Simulation summary

Formula, Case, Theory, Remark, Electric quadrupole coupling constant C_Q of the O-17 nucleus [MHz]
"a-InGaZnO4 (low density, 5.24 g/cc)", "O atom (bonded to 1 In, 1 Ga and 1 Zn; to 1 In and 2 Ga without the defect; 2.10 Å from the defect) at an O vacancy holding one H (charge +1; as H on metal; the missing O was bonded to 1 Ga and 2 Zn; nearest metals Ga at 1.6 Å, Zn at 2.0 Å, Zn at 2.1 Å, Zn at 3.4 Å and Ga at 3.6 Å)", LAK on r2SCAN geometries, such values missed their lab check; a learned potential made the glass, 3.94